Relaxed structures from a DFT study of an N vacancy near the interface of Al2O3 on Al0.25Ga0.75N(0001)

They can include metastable forms and reference structures, such as a clean host or a free molecule. Learned potentials proposed many of the starting structures, and made any amorphous part.

A periodic cell (Al71Ga56H4N74O79, charge -1), relaxed in r2SCAN:
284
Lattice="11.4785 0 0 -0.4415 11.47 0 -0.3357 -0.4538 23.5157" pbc="T T T"
N 3.53 0.886 0.038
N 8.839 2.288 0.017
N 5.631 3.18 0.061
N 2.544 3.996 0.13
N 10.954 4.784 0.123
N 7.834 5.42 0.116
N 0.817 10.068 0.067
N 0.41 1.649 0.182
N 4.71 6.29 0.21
N 6.923 8.575 0.188
N 6.546 0.159 0.314
N 1.735 7.071 0.287
N 3.955 9.323 0.261
N 9.141 10.874 0.317
N 10.038 7.799 0.351
Ga 2.21 2.174 0.74
Ga 10.519 2.967 0.711
Al 8.312 0.682 0.847
Al 5.215 1.485 0.779
Ga 7.495 3.563 0.779
Ga 4.348 4.459 0.786
Ga 1.221 5.245 0.823
Ga 6.542 6.736 0.806
Ga 2.579 10.627 0.775
Ga 10.972 11.321 0.805
Ga 9.54 5.95 0.864
Al 3.482 7.572 0.859
Ga 0.347 8.334 0.87
Ga 8.67 9.064 0.911
Al 5.673 9.836 0.87
N 8.253 0.631 2.727
N 5.219 1.513 2.713
N 2.156 2.18 2.709
N 10.55 2.955 2.664
N 4.241 4.548 2.729
N 6.457 6.878 2.744
N 3.352 7.596 2.743
N 2.553 10.707 2.733
N 10.951 11.366 2.746
N 1.187 5.319 2.771
N 9.468 5.944 2.814
N 0.349 8.3 2.809
N 8.712 9.082 2.826
N 5.638 9.939 2.753
Ga 8.641 2.548 3.08
Al 6.505 0.24 3.334
Al 3.479 0.988 3.346
Ga 0.362 1.695 3.346
Ga 2.511 3.992 3.349
Ga 5.752 3.471 3.402
Ga 10.885 4.734 3.372
Ga 7.566 5.403 3.45
Ga 4.708 6.325 3.36
Al 1.647 7.053 3.384
Ga 10.005 7.757 3.392
Ga 6.928 8.619 3.414
Ga 3.858 9.393 3.354
Ga 0.803 10.118 3.397
Ga 9.165 10.888 3.387
N 6.503 0.204 5.242
N 8.736 2.526 5.199
N 3.388 0.915 5.264
N 0.292 1.735 5.309
N 2.517 3.996 5.308
N 10.901 4.722 5.341
N 4.769 6.342 5.329
N 1.643 7.05 5.286
N 10.015 7.854 5.345
N 3.824 9.409 5.31
N 0.813 10.139 5.346
N 9.158 10.857 5.346
N 5.603 3.236 5.366
N 7.788 5.596 5.41
N 6.967 8.592 5.371
Ga 8.273 0.734 5.87
Ga 5.157 1.451 5.906
Ga 2.076 2.209 5.941
Al 10.454 2.97 5.896
Ga 7.397 3.757 5.918
Ga 4.287 4.535 5.913
Ga 1.191 5.266 5.948
Ga 9.584 6.044 5.928
Al 6.501 6.843 5.941
Ga 3.405 7.604 5.923
Ga 0.324 8.342 5.933
Al 8.715 9.107 5.932
Ga 5.619 9.9 5.915
Al 2.535 10.653 5.924
Ga 11.373 -0.067 5.952
N 10.473 2.914 7.834
N 6.507 6.836 7.829
N 8.738 9.115 7.833
N 2.551 10.623 7.83
N -0.071 -0.038 7.917
N 8.274 0.73 7.86
N 5.143 1.456 7.869
N 2.041 2.243 7.928
N 7.429 3.712 7.888
N 4.247 4.52 7.857
N 1.232 5.239 7.933
N 9.61 6.029 7.88
N 3.411 7.644 7.882
N 0.331 8.332 7.89
N 5.569 9.896 7.871
Ga 5.614 3.252 8.432
Ga 4.735 6.32 8.429
Ga 6.947 8.642 8.448
Ga 6.495 0.213 8.493
Ga 3.38 0.937 8.511
Al 0.311 1.705 8.526
Al 8.734 2.463 8.459
Al 2.554 3.984 8.483
Ga 10.888 4.725 8.495
Ga 7.825 5.54 8.46
Ga 1.659 7.067 8.506
Ga 10.043 7.809 8.508
Al 3.842 9.397 8.474
Ga 0.793 10.11 8.532
Ga 9.177 10.906 8.486
N 8.769 2.475 10.349
N 5.592 3.283 10.38
N 2.64 3.989 10.396
N 7.8 5.548 10.419
N 4.752 6.292 10.35
N 6.928 8.713 10.386
N 3.845 9.428 10.376
N 9.203 10.896 10.443
N 6.455 0.217 10.465
N 3.356 0.9 10.487
N 0.291 1.693 10.488
N 10.864 4.702 10.478
N 1.681 7.04 10.488
N 10.051 7.772 10.46
N 0.84 10.056 10.504
Ga 7.396 3.725 10.912
Ga 1.221 5.209 10.887
Ga 5.115 1.525 11.023
Al 10.449 2.938 11.044
Al 4.372 4.571 10.988
Ga 6.494 6.876 10.957
Ga 3.482 7.611 10.981
Ga 8.738 9.121 11.002
Al 5.587 9.922 10.993
Ga 8.271 0.696 11.064
Ga 2.072 2.238 11.062
Ga 0.329 8.267 11.145
Al 2.543 10.61 11.113
Ga -0.071 -0.174 11.179
Ga 9.53 6.016 11.165
H 8.305 0.701 12.599
O 1.159 4.992 12.719
O 6.594 7.341 12.729
O 5.335 9.911 12.737
O 7.335 3.369 12.752
O 4.734 4.764 12.754
O 3.867 7.488 12.787
O 9.062 8.963 12.828
O 4.736 2.02 12.854
O 10.406 2.974 12.873
O 2.587 10.783 12.912
O 1.871 2.425 12.99
O 9.003 6.105 13.007
O -0.251 10.725 12.99
O 0.231 7.877 13.053
Al 5.691 3.386 13.627
Al 8.156 7.642 13.554
Al 8.759 2.844 13.747
Al 0.514 3.563 13.668
Al 5.322 8.294 13.7
Al 3.987 6.036 13.802
Al 0.835 6.372 13.785
Al 4.165 10.737 13.84
Al 10.573 9.187 13.947
Al 3.32 2.166 13.988
Al 1.143 11.152 14.183
O 8.695 1.274 14.628
O -0.362 5.346 14.599
O 2.405 6.165 14.655
O 5.551 0.397 14.824
O 4.149 3.534 14.848
Al 9.335 5.696 14.793
O 6.969 8.555 14.759
O 5.103 6.77 14.921
O 4.246 9.305 14.874
O 3.105 0.687 14.998
O 9.605 7.594 14.986
O 0.444 0.801 15.052
O 6.692 2.905 15.087
O 9.032 3.943 15.054
O 0.76 9.65 15.124
O 9.482 10.186 15.124
Al 10.175 0.44 15.256
Al 7.051 1.08 15.443
O 0.866 3.348 15.4
O 7.525 5.839 15.52
Al 8.01 9.533 15.85
Al 6.515 7.224 16.011
Al 7.505 4.129 16.186
Al -0.112 4.731 16.333
Al 4.518 0.751 16.363
Al 2.359 6.343 16.427
O 7.268 10.999 16.412
Al 0.566 1.917 16.555
Al 4.358 3.858 16.59
Al 4.039 9.024 16.566
O 2.524 8.092 16.732
O 10.32 1.265 16.783
O 9.749 5.683 16.819
Al 1.004 9.113 16.775
O 0.742 6.133 16.879
Al 9.659 7.464 16.907
O 6.159 1.334 17.047
O 7.994 8.153 16.979
O 3.823 2.263 17.138
O 5.94 4.414 17.232
O 5.322 7.939 17.224
O 3.274 5.107 17.288
O 10.823 8.764 17.294
O 3.967 10.657 17.304
O -0.197 3.394 17.547
O 8.498 3.691 17.666
Al 7.167 0.277 17.939
O 1.516 1.297 17.983
Al 9.622 2.376 17.95
O 1.591 9.797 18.363
O 8.498 1.096 18.642
Al 9.084 5.238 18.565
Al 3.3 2.233 18.83
O 9.736 7.118 18.866
Al 5.08 7.568 18.949
Al 10.288 9.173 18.978
Al 1.539 -0.097 19.104
Al 5.9 4.536 19.062
O 5.916 10.686 19.096
O 2.113 3.576 19.205
O 8.69 9.993 19.162
Al 4.097 10.562 19.228
O -0.611 10.889 19.178
Al 0.285 3.355 19.338
Al 2.938 5.205 19.251
O 4.656 5.907 19.297
O 3.758 8.722 19.257
O 1.703 6.547 19.355
Al 9.865 0.355 19.526
O 3.413 0.522 19.473
O 10.568 2.043 19.477
O 4.793 3.187 19.531
O 10.66 4.839 19.472
Al 1.963 8.352 19.526
O 7.536 5.109 19.577
Al -0.168 6.56 19.694
Al 7.128 9.575 19.716
O 6.516 7.981 19.802
O 0.143 8.409 19.946
O 1.601 -0.36 21.028
O 9.309 0.462 21.23
O 6.734 1.996 21.177
O 0.554 3.521 21.219
O 3.048 5.028 21.174
O 3.993 10.518 21.195
O 2.065 8.57 21.345
O 3.423 2.198 21.442
O 5.792 4.671 21.424
Al 5.254 2.844 21.458
O 8.952 3.755 21.45
Al 7.591 5.002 21.545
O 10.826 6.268 21.456
O 7.256 9.64 21.485
Al 3.199 0.369 21.578
O 8.016 6.797 21.633
O 4.827 7.546 21.589
O 10.032 9.148 21.611
Al 0.489 9.494 21.637
Al 8.372 1.997 21.692
Al 10.6 4.451 21.739
Al 2.247 3.547 21.771
Al 6.632 7.966 21.766
Al 4.467 5.803 21.868
Al 3.681 8.91 21.918
Al 9.63 7.418 22.042
Al 8.768 10.36 22.018
H 0.078 1.159 22.676
H 6.201 -0.298 22.803
H 1.361 6.638 22.782

A periodic cell (Al71Ga56H4N74O79, net moment 1 μB), relaxed in r2SCAN:
284
Lattice="11.4785 0 0 -0.4415 11.47 0 -0.3357 -0.4538 23.5157" pbc="T T T"
N 3.487 0.896 0.024
N 7.858 5.564 0.005
N 5.597 3.189 0.082
N 2.54 4.003 0.141
N 10.948 4.795 0.12
N 0.798 10.103 0.067
N 0.337 1.7 0.22
N 8.692 2.43 0.173
N 4.71 6.288 0.209
N 6.919 8.613 0.18
N 6.527 0.169 0.317
N 1.73 7.081 0.283
N 10.042 7.865 0.32
N 3.942 9.329 0.26
N 9.107 10.941 0.33
Ga 7.353 3.812 0.633
Al 5.173 1.46 0.746
Ga 2.171 2.182 0.738
Ga 10.447 3.019 0.785
Ga 4.336 4.463 0.801
Ga 1.22 5.251 0.817
Ga 9.583 6.022 0.8
Ga 6.533 6.788 0.774
Ga 2.562 10.629 0.768
Ga 10.949 11.348 0.815
Al 8.267 0.73 0.89
Al 3.482 7.571 0.851
Ga 0.355 8.361 0.856
Ga 8.664 9.107 0.9
Al 5.658 9.842 0.866
N 5.146 1.356 2.676
N 2.122 2.162 2.712
N 10.411 2.963 2.736
N 9.625 6.017 2.75
N 6.515 6.805 2.725
N 3.393 7.536 2.737
N 2.541 10.657 2.728
N 8.222 0.647 2.76
N 4.389 4.438 2.759
N 1.247 5.277 2.768
N 0.392 8.299 2.796
N 8.721 9.086 2.815
N 5.648 9.877 2.752
N 10.938 11.368 2.757
Al 3.42 0.922 3.346
Ga 7.82 5.441 3.252
Al 6.485 0.164 3.35
Ga 0.315 1.703 3.365
Ga 8.563 2.468 3.409
Ga 5.769 3.113 3.366
Ga 2.577 3.954 3.355
Ga 10.935 4.729 3.384
Ga 4.76 6.26 3.356
Al 1.676 7.028 3.379
Ga 10.063 7.804 3.384
Ga 6.95 8.574 3.409
Ga 3.859 9.348 3.351
Ga 0.798 10.109 3.402
Ga 9.156 10.885 3.4
N 6.511 0.161 5.252
N 3.394 0.883 5.262
N 0.303 1.712 5.322
N 5.632 3.199 5.327
N 2.539 3.965 5.305
N 10.921 4.691 5.343
N 7.8 5.508 5.256
N 4.789 6.302 5.312
N 1.658 7.023 5.277
N 10.026 7.824 5.334
N 3.83 9.373 5.303
N 0.816 10.115 5.349
N 8.776 2.455 5.363
N 6.985 8.546 5.358
N 9.164 10.825 5.352
Ga 8.274 0.658 5.944
Ga 5.165 1.408 5.918
Ga 2.09 2.18 5.95
Ga 7.408 3.72 5.938
Ga 4.311 4.496 5.898
Ga 9.588 6.005 5.9
Al 6.531 6.781 5.889
Ga 3.424 7.567 5.917
Ga 0.339 8.313 5.939
Al 8.729 9.072 5.934
Ga 5.625 9.848 5.919
Al 2.542 10.618 5.93
Ga 11.38 -0.093 5.967
Al 10.499 2.946 5.958
Ga 1.215 5.243 5.951
N 4.265 4.487 7.842
N 6.536 6.79 7.784
N 8.751 9.086 7.83
N 2.563 10.595 7.831
N -0.062 -0.061 7.926
N 8.28 0.69 7.9
N 5.156 1.43 7.868
N 2.055 2.217 7.929
N 10.498 2.894 7.87
N 7.437 3.691 7.889
N 1.247 5.215 7.929
N 9.61 5.999 7.851
N 3.43 7.612 7.87
N 0.344 8.304 7.889
N 5.581 9.86 7.868
Ga 5.623 3.225 8.443
Ga 4.76 6.29 8.412
Ga 6.96 8.601 8.438
Ga 6.498 0.176 8.512
Ga 3.39 0.91 8.518
Al 0.329 1.679 8.549
Al 8.748 2.436 8.47
Al 2.569 3.96 8.483
Ga 10.902 4.712 8.505
Ga 7.839 5.514 8.474
Ga 1.677 7.042 8.507
Ga 10.053 7.778 8.503
Al 3.852 9.366 8.475
Ga 0.804 10.083 8.54
Ga 9.192 10.871 8.508
N 4.769 6.273 10.333
N 8.777 2.455 10.356
N 5.603 3.262 10.382
N 2.652 3.972 10.394
N 7.812 5.529 10.423
N 6.937 8.686 10.375
N 3.853 9.406 10.373
N 6.459 0.195 10.474
N 3.366 0.881 10.489
N 0.303 1.674 10.5
N 10.874 4.69 10.48
N 1.693 7.022 10.483
N 10.06 7.749 10.453
N 0.849 10.037 10.507
N 9.213 10.874 10.454
Ga 7.406 3.706 10.917
Ga 1.234 5.193 10.891
Ga 5.123 1.506 11.033
Al 10.459 2.923 11.048
Al 4.383 4.556 10.985
Ga 6.503 6.856 10.964
Ga 3.494 7.589 10.976
Ga 8.746 9.097 11.001
Al 5.595 9.896 10.993
Ga 8.279 0.673 11.073
Ga 2.083 2.222 11.069
Ga 0.338 8.249 11.144
Al 2.551 10.591 11.118
Ga -0.062 -0.191 11.189
Ga 9.54 6.002 11.177
H 8.308 0.676 12.608
O 4.749 4.764 12.744
O 1.17 4.991 12.723
O 6.6 7.334 12.731
O 5.339 9.895 12.733
O 7.344 3.364 12.754
O 3.874 7.47 12.781
O 9.068 8.955 12.825
O 4.738 2.022 12.855
O 10.413 2.975 12.876
O 2.594 10.78 12.914
O 1.873 2.422 12.992
O 9.009 6.105 13.012
O 0.236 7.876 13.049
O -0.244 10.726 12.996
Al 5.697 3.39 13.622
Al 8.158 7.642 13.56
Al 0.52 3.564 13.671
Al 5.321 8.283 13.699
Al 8.769 2.851 13.75
Al 3.991 6.022 13.806
Al 0.842 6.375 13.784
Al 4.174 10.729 13.833
Al 10.575 9.189 13.95
Al 3.322 2.172 13.988
Al 1.145 11.157 14.189
O 8.695 1.284 14.629
O -0.356 5.354 14.601
O 2.408 6.172 14.659
O 5.553 0.395 14.818
O 4.142 3.557 14.835
Al 9.342 5.704 14.798
O 6.967 8.559 14.758
O 5.104 6.766 14.923
O 4.244 9.301 14.869
O 3.103 0.696 14.999
O 9.609 7.603 14.989
O 0.444 0.804 15.064
O 6.685 2.915 15.088
O 9.033 3.952 15.057
O 0.756 9.653 15.126
O 9.477 10.194 15.12
Al 10.172 0.446 15.264
Al 7.049 1.09 15.438
O 0.869 3.357 15.405
O 7.531 5.854 15.524
Al 8.003 9.547 15.847
Al 6.512 7.233 16.014
Al 7.503 4.141 16.178
Al -0.106 4.745 16.334
Al 4.516 0.759 16.352
Al 2.358 6.36 16.427
O 7.272 11.016 16.418
Al 0.559 1.932 16.555
Al 4.351 3.877 16.577
Al 4.031 9.037 16.561
O 2.516 8.109 16.744
O 10.316 1.281 16.789
O 9.753 5.697 16.818
Al 0.994 9.126 16.779
O 0.743 6.148 16.889
Al 9.655 7.482 16.908
O 6.152 1.348 17.039
O 7.991 8.172 16.984
O 3.818 2.278 17.116
O 5.932 4.435 17.219
O 5.313 7.954 17.223
O 3.27 5.122 17.292
O 10.81 8.791 17.304
O 3.951 10.67 17.301
O -0.204 3.414 17.553
O 8.491 3.709 17.667
Al 7.164 0.303 17.938
O 1.523 1.331 17.996
Al 9.615 2.392 17.954
O 1.57 9.819 18.371
Al 9.085 5.257 18.549
O 8.487 1.122 18.661
Al 3.248 2.237 18.786
O 9.728 7.125 18.863
Al 5.063 7.593 18.944
Al 5.885 4.56 19.035
Al 10.275 9.219 18.98
Al 1.521 -0.074 19.111
O 5.897 10.723 19.094
O 2.103 3.599 19.206
Al 2.924 5.227 19.245
O 8.679 10.034 19.211
Al 4.082 10.582 19.22
O -0.633 10.934 19.191
Al 0.278 3.375 19.341
O 4.647 5.928 19.302
O 3.74 8.741 19.267
O 1.688 6.57 19.367
O 3.401 0.543 19.478
O 10.562 2.071 19.487
O 4.784 3.2 19.511
O 10.643 4.85 19.497
Al 1.944 8.375 19.531
Al 9.845 0.404 19.573
O 7.524 5.141 19.558
Al -0.181 6.581 19.695
Al 7.104 9.618 19.723
O 6.487 8.027 19.806
O 0.117 8.437 19.956
O 1.583 -0.329 21.027
O 6.702 1.996 21.218
O 0.551 3.535 21.227
O 3.043 5.04 21.176
O 3.981 10.537 21.198
O 9.285 0.547 21.303
O 3.421 2.218 21.449
Al 5.218 2.864 21.369
O 5.79 4.68 21.411
O 2.043 8.599 21.351
O 8.925 3.776 21.465
Al 7.591 5.077 21.475
O 10.814 6.293 21.461
O 7.226 9.695 21.494
Al 3.185 0.387 21.561
O 8.022 6.875 21.576
O 4.817 7.56 21.601
O 10.017 9.217 21.618
Al 0.47 9.532 21.634
Al 10.589 4.468 21.719
Al 8.319 2.052 21.773
Al 2.242 3.562 21.774
Al 6.619 8.009 21.752
Al 4.465 5.813 21.858
Al 3.665 8.926 21.911
Al 9.629 7.476 22.009
Al 8.738 10.409 22.03
H -0.013 1.235 22.714
H 6.218 -0.304 22.807
H 1.357 6.644 22.778

A periodic cell (Al71Ga56H4N74O79, charge +1), relaxed in r2SCAN:
284
Lattice="11.4785 0 0 -0.4415 11.47 0 -0.3357 -0.4538 23.5157" pbc="T T T"
N 3.482 0.893 0.031
N 8.715 2.407 0.14
N 5.548 3.173 0.093
N 2.525 4.004 0.134
N 10.941 4.801 0.115
N 7.835 5.5 0.092
N 0.791 10.096 0.073
N 0.341 1.692 0.209
N 4.703 6.293 0.215
N 6.914 8.59 0.199
N 6.526 0.167 0.328
N 1.727 7.086 0.285
N 10.027 7.843 0.339
N 3.942 9.335 0.263
N 9.101 10.933 0.34
Ga 7.32 3.712 0.423
Ga 2.17 2.183 0.735
Al 5.161 1.449 0.75
Ga 10.47 3.021 0.757
Ga 4.306 4.478 0.788
Ga 1.214 5.26 0.809
Ga 9.571 6.001 0.821
Ga 6.523 6.767 0.796
Ga 2.556 10.626 0.769
Ga 10.948 11.344 0.814
Al 8.269 0.727 0.886
Al 3.477 7.581 0.853
Ga 0.345 8.357 0.86
Ga 8.658 9.098 0.91
Al 5.657 9.835 0.871
N 5.176 1.409 2.693
N 2.136 2.175 2.71
N 10.473 2.984 2.711
N 4.336 4.488 2.745
N 3.393 7.56 2.741
N 2.546 10.677 2.731
N 8.221 0.725 2.766
N 1.238 5.303 2.764
N 9.589 5.998 2.774
N 6.527 6.765 2.75
N 0.381 8.305 2.801
N 8.713 9.103 2.825
N 5.659 9.89 2.758
N 10.937 11.379 2.757
Ga 5.664 3.201 3.346
Al 6.496 0.183 3.359
Al 3.429 0.94 3.354
Ga 0.345 1.703 3.368
Ga 8.694 2.514 3.392
Ga 2.546 3.974 3.361
Ga 10.949 4.751 3.397
Ga 7.826 5.467 3.394
Ga 4.744 6.289 3.373
Al 1.675 7.048 3.386
Ga 10.055 7.813 3.396
Ga 6.95 8.574 3.422
Ga 3.861 9.368 3.361
Ga 0.799 10.119 3.407
Ga 9.156 10.907 3.406
N 6.518 0.179 5.252
N 3.401 0.901 5.264
N 0.304 1.728 5.32
N 8.775 2.483 5.335
N 5.652 3.218 5.292
N 2.543 3.979 5.306
N 10.926 4.708 5.349
N 7.806 5.538 5.332
N 4.791 6.318 5.322
N 1.66 7.038 5.281
N 10.027 7.839 5.341
N 3.834 9.39 5.308
N 0.819 10.131 5.35
N 6.985 8.56 5.365
N 9.164 10.844 5.352
Ga 8.278 0.678 5.946
Ga 5.171 1.426 5.918
Ga 4.315 4.513 5.906
Ga 9.61 6.029 5.939
Al 6.522 6.809 5.927
Ga 3.422 7.586 5.93
Ga 0.343 8.33 5.949
Al 8.73 9.089 5.944
Ga 5.627 9.867 5.93
Al 2.545 10.635 5.937
Ga 11.384 -0.079 5.975
Ga 2.093 2.195 5.96
Al 10.505 2.964 5.967
Ga 7.412 3.734 5.959
Ga 1.222 5.26 5.965
N 4.271 4.497 7.84
N 6.534 6.809 7.808
N 8.752 9.101 7.836
N 2.566 10.609 7.834
N -0.06 -0.048 7.928
N 8.285 0.709 7.897
N 5.16 1.449 7.862
N 2.056 2.231 7.932
N 10.497 2.907 7.871
N 7.439 3.702 7.896
N 1.252 5.228 7.935
N 9.617 6.014 7.874
N 3.431 7.626 7.878
N 0.346 8.318 7.894
N 5.584 9.877 7.873
Ga 4.758 6.303 8.428
Ga 6.501 0.194 8.517
Ga 3.394 0.924 8.523
Al 8.751 2.449 8.485
Ga 5.626 3.237 8.459
Al 2.572 3.972 8.492
Ga 10.908 4.723 8.522
Ga 7.841 5.529 8.488
Ga 1.678 7.056 8.52
Ga 10.057 7.798 8.52
Ga 6.963 8.621 8.456
Al 3.854 9.381 8.484
Ga 0.807 10.098 8.549
Ga 9.194 10.886 8.517
Al 0.33 1.69 8.557
N 4.768 6.282 10.343
N 8.78 2.467 10.365
N 5.606 3.273 10.39
N 2.655 3.982 10.399
N 7.814 5.539 10.431
N 6.939 8.699 10.387
N 3.855 9.417 10.378
N 6.462 0.207 10.475
N 3.369 0.893 10.49
N 0.305 1.684 10.503
N 10.878 4.699 10.49
N 1.693 7.032 10.491
N 10.062 7.763 10.464
N 0.849 10.049 10.512
N 9.214 10.887 10.46
Ga 7.409 3.717 10.93
Ga 1.238 5.203 10.902
Ga 5.125 1.515 11.041
Al 4.385 4.566 10.996
Ga 6.503 6.866 10.973
Ga 3.495 7.601 10.987
Ga 8.747 9.11 11.014
Al 5.596 9.908 11.001
Ga 8.28 0.685 11.082
Ga 2.086 2.231 11.076
Al 10.462 2.932 11.059
Al 2.553 10.601 11.122
Ga -0.06 -0.18 11.199
Ga 9.543 6.013 11.185
Ga 0.34 8.261 11.155
H 8.308 0.691 12.617
O 1.173 4.995 12.732
O 6.599 7.34 12.739
O 5.34 9.903 12.74
O 7.346 3.368 12.762
O 4.752 4.77 12.753
O 3.872 7.476 12.79
O 9.068 8.963 12.835
O 4.741 2.025 12.858
O 10.416 2.979 12.883
O 2.592 10.787 12.916
O 1.872 2.425 12.998
O 9.009 6.111 13.015
O -0.245 10.733 13.003
O 0.237 7.881 13.056
Al 5.697 3.393 13.627
Al 8.157 7.647 13.566
Al 0.522 3.567 13.679
Al 5.321 8.289 13.705
Al 8.772 2.85 13.756
Al 3.991 6.028 13.813
Al 0.844 6.381 13.79
Al 4.171 10.734 13.838
Al 3.323 2.17 13.99
Al 10.576 9.194 13.957
Al 1.145 11.16 14.195
O 8.698 1.285 14.64
O -0.354 5.359 14.61
O 2.407 6.174 14.669
O 5.554 0.397 14.824
O 4.139 3.556 14.834
Al 9.343 5.706 14.795
O 6.966 8.562 14.766
O 5.102 6.771 14.932
O 4.241 9.305 14.873
O 3.104 0.693 15.002
O 9.609 7.602 14.995
O 0.444 0.804 15.079
O 6.685 2.915 15.092
O 9.036 3.954 15.062
O 0.758 9.654 15.132
O 9.479 10.192 15.133
Al 10.171 0.444 15.275
Al 7.049 1.092 15.444
O 0.863 3.357 15.416
O 7.534 5.858 15.525
Al 8.002 9.548 15.854
Al 6.512 7.234 16.017
Al 7.506 4.143 16.173
Al -0.11 4.744 16.34
Al 4.518 0.755 16.352
Al 2.355 6.357 16.435
O 7.272 11.017 16.426
Al 0.551 1.933 16.561
Al 4.344 3.874 16.572
Al 4.032 9.034 16.562
O 10.313 1.272 16.807
O 9.753 5.697 16.829
O 2.518 8.105 16.755
Al 0.997 9.123 16.783
O 0.745 6.137 16.909
Al 9.653 7.482 16.903
O 6.148 1.348 17.047
O 7.992 8.174 16.993
O 3.811 2.275 17.111
O 5.926 4.441 17.203
O 5.315 7.955 17.232
O 3.269 5.118 17.302
O 10.815 8.78 17.309
O 3.952 10.666 17.307
O -0.215 3.412 17.563
O 8.482 3.709 17.673
Al 7.156 0.297 17.943
O 1.521 1.338 18.013
Al 9.603 2.39 17.96
O 1.574 9.816 18.377
Al 9.084 5.259 18.548
O 8.472 1.12 18.677
Al 3.208 2.221 18.763
O 9.724 7.125 18.878
Al 5.88 4.565 19.003
Al 5.065 7.591 18.95
Al 10.273 9.206 18.978
Al 1.518 -0.083 19.119
O 5.897 10.716 19.106
O 2.096 3.597 19.217
Al 2.92 5.226 19.242
O 8.679 10.026 19.222
Al 4.079 10.578 19.219
O -0.633 10.924 19.185
Al 0.268 3.368 19.345
O 4.647 5.925 19.31
O 3.743 8.738 19.285
O 1.686 6.569 19.378
O 3.396 0.54 19.484
O 10.546 2.066 19.498
O 4.785 3.203 19.497
O 10.634 4.846 19.517
Al 1.945 8.373 19.536
Al 9.843 0.386 19.559
O 7.512 5.136 19.556
Al -0.181 6.583 19.7
Al 7.102 9.605 19.73
O 6.493 8.01 19.82
O 0.116 8.439 19.966
O 1.577 -0.334 21.035
O 0.541 3.525 21.232
O 3.042 5.035 21.18
O 3.981 10.542 21.207
O 9.288 0.523 21.294
O 6.705 2.035 21.259
Al 5.191 2.87 21.308
O 3.417 2.216 21.446
O 5.784 4.675 21.44
Al 7.579 5.057 21.448
O 2.042 8.595 21.359
O 8.92 3.777 21.467
O 10.815 6.297 21.47
O 7.222 9.676 21.507
Al 3.18 0.384 21.558
O 8.007 6.833 21.618
O 4.814 7.559 21.612
O 10.009 9.195 21.637
Al 0.466 9.521 21.634
Al 8.352 2.034 21.725
Al 10.588 4.476 21.704
Al 2.233 3.559 21.764
Al 6.612 7.993 21.762
Al 4.457 5.816 21.859
Al 3.664 8.929 21.91
Al 9.62 7.459 22.025
Al 8.736 10.392 22.035
H 0.004 1.218 22.702
H 6.209 -0.31 22.818
H 1.357 6.657 22.78
